DFT results

Crystal	Symmetry	Case	Functional	Remark	Result
YScInN3	Imm2, #44	-	GGA-PBEsol	-	GH 105.2 GPa; Young's modulus E in the Hill approximation 264.5 GPa; Poisson's ratio from the Hill-averaged bulk and shear moduli 0.257; isotropic aggregate VP 7.132 km/s; transverse wave speed cT in a polycrystalline solid 4.077 km/s
MnMoAl	P4/nmm, #129	-	MACE-MPA-0 (machine-learned potential)	-	average volume per atom 14.1 Å^3/atom
Sn2AsS	R-3m, #166	-	HSE	doubtful	average band velocity magnitude at EF 7.459 10⁵ m/s
Al3Ga2NPAs3	Cm	-	HSE	-	average volume per atom 19.6 Å^3/atom
Li7AgO4	P-43m, #215	-	r²SCAN	-	enthalpy of formation -1.63 eV/atom
Na2AgCl3	Immm, #71	(001) plane strained biaxially by -1%	PET-OMat-S+D3(BJ) (machine-learned potential)	-	lowest zone-center optical phonon frequency (negative if imaginary) 59.90 cm⁻¹
4H-Ge	P63/mmc	-2.4% uniaxial strain along [11-20]	r²SCAN	-	lowest zone-center optical phonon frequency (negative if imaginary) 51.07 cm⁻¹
Zr2TiTe6	C2/m	-	rVV10	-	bulk modulus 31 GPa